First-principles data

rhombohedral LaAlO₃, Mg_Al–N_O pair, defect charge +4, C1 point symmetry by HSE06 at r2SCAN's lattice -> ⟨d(N–O)⟩ over 2 O neighbors of the defect N 1.250 angstrom, ⟨d(Mg–O)⟩ over 4 O neighbors of the defect Mg 1.921 angstrom
HfZrO₄ (space group No. 7), N_O–Si_Hf pair, C1-symmetry defect of charge +3 at a 3-fold coordinated oxygen site, polar orthorhombic structure with alternating (001) layers of hafnium and zirconium by r²SCAN -> ⟨d(N–O)⟩ over 2 O neighbors of the defect N 1.461 angstrom, ⟨d(Si–O)⟩ over 2 O neighbors of the defect Si 1.705 angstrom, net integrated spin magnetization 0 μ_B
HfO2 (space group Pca21), N on O's site next to Sr on Hf's site, charge +1, at a 3-fold site of O, C1 symmetry by RPBE at r2SCAN's lattice (remark: the structure may be metastable in r2SCAN) -> ⟨d(N–O)⟩ over 2 O neighbors of the defect N 1.480 angstrom